DFT results

formula	case	theory	remark	result
α-cristobalite SiO₂(101) surface with 4.9 single silanol groups per nm²	band of the antisymmetric deformation of CH3 bonded to Si (4 modes per cell) at the reacting site after the step O-H* + SiMe2(NMe2)2 → O-SiMe2(NMe2)* + HNMe2, slab model with a cell area of 1.6 nm²	PBEsol	not checked against measurements; the product may have lower forms; rough, from few k-points	per-cell infrared absorption intensity summed over x and y in the surface plane 15 km/mol
otherwise H-terminated Si(110)	band of the antisymmetric stretch of H bonded to two Si (one mode per cell) at the reacting site after the step SiH2Cl* → SiH* + HCl(g) (at two bonded surface atoms (Si-SiH2Cl and Si-H)), slab model with a cell area of 1.3 nm²	rev-vdW-DF2	not checked against measurements; the product may have lower forms	IR intensity per cell from the dynamic dipole normal to the surface 54 km/mol